{"formula": "Rh", "sg": "Fm-3m", "case": "cleavage through a sheet of Pb on Rh sites in the (111) plane, 4.0 Pb per nm² or 1 per 4 primitive cells of the plane, neutral cell, cut between atomic planes 2.19 Å apart", "xc": "r2SCAN meta-GGA", "remark": "not checked against measurements; r2SCAN probably overstates the clean faces' magnetism", "change in the work of rigid separation from the pure host value, per lead atom [eV]": -1.51, "maximum traction under rigid separation [GPa]": 27.2, "relative shift of the maximum traction from the pure-crystal value [%]": -21.3}